Calculated properties

Crystal, System, Functional, Enthalpy relative to the P63/mmc phase [meV/atom]
cubic Heusler Mn3Ga, P = 4 GPa, PET-OMat-S (machine-learned potential), -13.70